Calculated properties

adlayer of acac on Ru(10-15), 1.35 nm² cell, acac: acetylacetonate by rev-vdW-DF2 => work function of the adsorbate-covered surface at 0.7 per nm² 4.62 eV, average QTAIM (Bader) charge per adsorbate at 0.7 nm⁻² -0.77 e, work function of the adsorbate-covered surface at 1.5 per nm² 4.44 eV, average QTAIM (Bader) charge per adsorbate at 1.5 nm⁻² -0.80 e, work function of the adsorbate-covered surface at 2.2 per nm² 4.09 eV, average QTAIM (Bader) charge per adsorbate at 2.2 nm⁻² -0.81 e
gaseous Ga(OEt), name: ethoxogallium by ωB97X-D3(BJ) => zero-point energy EZP 1.898 eV
O_i defect in amorphous Ga-Zn oxide, cation ratio Ga:Zn = 2:1, at a site where it rests at charge 0 as a peroxide ion, with O bonded to Ga at 1.89 Å, Zn at 2.10 Å, and O bonded to Ga at 1.95 Å, Zn at 2.16 Å, Zn at 2.22 Å by HSE (remark: a learned potential made the glass; not checked against measurements, and a related check on crystals missed; one site in one model; includes a lasting rearrangement of the glass) => (0/2-) transition level above the valence band 1.60 eV
butanal adsorbed on amorphous SiO2 with 4.1 F per nm², coverage 0.69 per nm², intact by HSE06-D3//r2SCAN+rVV10 (remark: not checked against measurements; one small patch, and a learned potential made the glass; the surface is metastable, as it has a lower form; at best metastable, as a reacted form is lower in r2SCAN+rVV10) => adsorption energy (negative if bound) -0.67 eV
removal of one chlorine atom from an isolated IrClBr3 molecule to leave IrBr3 by r2SCAN-D4//ωB97X-D3(BJ) (remark: not checked against measurements; a ground state's spin is unsure) => D_0 2.47 eV
electron-impact dissociative attachment of SnH(SiH3) gas forming Sn(SiH3) and H⁻ by r2SCAN-D4//ωB97X-D3(BJ) (remark: not checked against measurements) => thermochemical threshold at 0 K 1.81 eV
InGaZnO4 (R3m) doped with zirconium to 4.9×10²⁰ atoms/cm³ (4% of the gallium sites), Ga/Zn layer-ordered crystal, periodic neutral dopants, pristine r2SCAN cell, no SOC by LAK on r2SCAN geometries (remark: the same calculation in HSE06 missed its lab check) => Fermi energy EF above the valence-band maximum (VBM) 2.767 eV, optical band gap widening 0.791 eV, electron conductivity effective mass 0.365 mₑ, unscreened plasma frequency 1.36 eV
aluminum and titanium co-doped monoclinic HfO2 (P21/c) on 6.25% and 3.12% of cation sites respectively, with 1.56% of O sites vacant for charge compensation, σ = 0, single SQS configuration, Hf29Al2TiO63 by r2SCAN+rVV10 => Z*(Al), mean 3.30 e, Z*(Hf), mean 5.10 e, Z*(Ti), mean 5.11 e, Z*(O), mean -2.53 e
amorphous phase of InGaZnO4 (270 K/ps quench), In atom (bonded to 4 O and 1 H; to 5 O without the defect; 1.94 Å from the defect) at an O vacancy holding one H (charge +1; as H on metal; the missing O was bonded to 2 In and 1 Ga; nearest metals Ga at 1.5 Å, In at 2.2 Å, In at 2.7 Å, Ga at 3.5 Å and Ga at 3.6 Å) by r²SCAN (remark: not checked against measurements; a learned potential made the glass; without the cell's charged background, about 0.2 eV higher per unit of positive charge; with the core hole its sign may differ) => ΔEB(In 1s, initial state) with respect to the pristine-film In average 0.19 eV, change in the atom's initial-state In 1s binding energy on introducing the defect 0.45 eV
adsorbed SiH3CH3 on Co/Si-terminated CoSi(100) by r2SCAN+rVV10//rev-vdW-DF2 (remark: the same calculation in rev-vdW-DF2 missed its lab check on binding energies; the slab's lower magnetic state isn't used) => ΔG_ads (harmonic approximation, 200 °C, 10 Pa) -0.27 eV, ΔG_ads (harmonic approximation, 300 °C, 10 Pa) -0.03 eV, ΔG_ads (harmonic approximation, 400 °C, 10 Pa) 0.22 eV
N2 on the 0.25 ML fcc-O (2×2) precovered Ir(111) surface, undissociated, 0.98 molecules/nm² by vdW-DF2 (remark: not checked against measurements) => adsorption energy (negative if bound) -0.35 eV
wurtzite ZnO with Li on 25% of the cation sites and Ga on 25% of the cation sites, stress-free, one quasi-random Zn24Li12Ga12O48 cell by HSE (remark: this method missed its lab check) => calculated band gap Eg (counting any defect levels) 2.26 eV
vacancy-compensated Mg-doped Pca2₁ Hf0.5Zr0.5O2, Mg on 3.12% of cation sites and vacancies on 1.56% of O sites, biaxially strained (+1%) (111) film, one Zr16Hf15MgO63 special quasi-random supercell, monodomain state, direction 1 the long axis and direction 3 the polar axis, with P measured from fluorite by r²SCAN (remark: not checked against measurements) => elastic stiffness constant C11 306 GPa, elastic stiffness constant C22 378 GPa, elastic stiffness constant C33 382 GPa, elastic stiffness constant C23 119 GPa, elastic stiffness constant C13 85 GPa, elastic stiffness constant C12 111 GPa
Al-doped anatase TiO2 with 2 Al substituting for Ti and 1 oxygen vacancy per 8 formula units, lowest arrangement found, (001) film at +2% biaxial strain, space group P-1, the ideal anatase cell's axes a ≤ b, single domain at 0 K and fixed strain by LDA (remark: the same calculation in r2SCAN+rVV10 missed its lab check) => out-of-plane εr between E = −1 and +1 MV/cm 19.9, field-induced polarization perpendicular to the film at 1 MV/cm 1.67 μC/cm², volumetric energy storage density (ESD) at 1 MV/cm applied across the film thickness 0.83 J/cm³
clean Si0.75Ge0.25(001)-2×1, band of the Si-H stretch of SiH bonded to Ge and two Si (one mode per cell) at the reacting site after the step GeH4(g) → GeH3* + H* (at the two atoms of one dimer (bare Si and bare Si)), 2.4 nm² cell by r2SCAN+rVV10 (remark: the product may have lower forms) => average interatomic distance in the bonds that stretch 1.493 Å, Cartesian spring constant between the bonded atoms along the internuclear axis 16.1 eV/Å²
diamond cubic Si (Fd-3m), S on Si's site next to interstitial Cl, charge +1, Cs symmetry, local vibrational mode: the only one, mainly a stretch of Si-Cl by r²SCAN => fractional contribution of the defect's chlorine atom to the kinetic energy of the mode 0.54, mode KE fraction on one Si (2.04 Å from defect Cl) 0.42, fractional contribution of the defect's sulfur atom to the kinetic energy of the mode 0.02, angular deviation from ⟨111⟩ of the motion of the chlorine atom in the defect 1 °
otherwise Cl-covered Si(001)-2×1, reaction CH3* + H* → CH4(g) (recombinative desorption) at the two atoms of one dimer (Ge-CH3 and Ge-H), 2.36 nm² cell by HSE06-D3(BJ)//r2SCAN+rVV10 (remark: r2SCAN+rVV10 missed its lab check on barriers) => barrier height ΔE‡ 2.46 eV, Ea,rev (from adsorbed products) 1.43 eV
Ge4Se3S (P-1), interstitial As, an ordered alloy by r2SCAN+rVV10 with HSE06 band edges (remark: a lower state may be missing) => zero-phonon energy for electron capture at a centre of charge +1 1.06 eV, relaxation energy E_rel (electron capture, initial charge +1) 0.99 eV
electron-induced fragmentation of a free TiCl3(NSi2H6) molecule into TiCl3 + NSi2H6⁺ + 2e⁻ with the ion in a rearranged structure by r2SCAN-D4//ωB97X-D3(BJ) (remark: not checked against measurements) => thermochemical threshold at 0 K 9.84 eV
clean Si(001)-2×1, strained by +3.0% in its plane, reaction Sb (adatom) + Si (top layer) → Sb (top layer) + Si (adatom) (incorporation of an adatom), 2.51 nm² cell by r2SCAN+rVV10 (remark: a bare dimer is flat rather than buckled in some state; its k-points omit Γ, so the gap may be too wide; on this stretched face a flat dimer may be lower) => highest occupied level of the slab (with Sb as an adatom, relative to vacuum) -5.02 eV, lowest unoccupied level of the slab (with Sb as an adatom, relative to vacuum) -4.65 eV, highest occupied level of the slab (with Sb in the top layer, and the Si atom that it displaced as an adatom nearby, relative to vacuum) -5.07 eV, lowest unoccupied level of the slab (with Sb in the top layer, and the Si atom that it displaced as an adatom nearby, relative to vacuum) -4.60 eV
NiSi2 (Fm-3m), slip by 1/2[1-10] on (111), between atomic planes 1.56 Å apart, under 3% tensile strain along the plane's normal, counting the work against that constant stress by RPBE on r2SCAN geometries (remark: not checked against measurements; the true top may lie between two points) => γus (normal and lateral relaxation) 376 mJ/m²
gaseous Ir(acac)(cod), name: (acetylacetonato)(1,5-cyclooctadiene)iridium by PBE0-D3(BJ)//ωB97X-D3(BJ) (remark: not checked against measurements) => vertical ionisation energy (VIE) 6.82 eV, adiabatic IP 6.70 eV, electron affinity (adiabatic) 0.31 eV, vertical detachment energy of the anion 0.50 eV
gas-phase ligand exchange Ru(EtCp)2 + Al(CH3)3 → Ru(EtCp)(CH3) + Al(EtCp)(CH3)2 by r2SCAN-D4//ωB97X-D3(BJ) (remark: not checked against measurements) => enthalpy change at 298 K from the separated reactants to the singlet activated complex of step 1 of 2 126.9 kJ mol⁻¹
gas-phase reaction Sc(OMe)3 + NH3 → Sc(NH2)(OMe)2 + MeOH by transition-state theory on ωB97M-V//PBE0-D3(BJ) (remark: not checked against measurements; the saddle lies below the separated products; the reactants first form a complex; the barrier from the reactants' complex may be much higher) => log10(k′/s⁻¹), with k′ the pseudo-first-order rate constant at 100 Pa co-reactant and 200 °C -0.2, log10(k′/s⁻¹), with k′ the pseudo-first-order rate constant at 100 Pa co-reactant and 300 °C 1.3, log10(k′/s⁻¹), with k′ the pseudo-first-order rate constant at 100 Pa co-reactant and 400 °C 2.3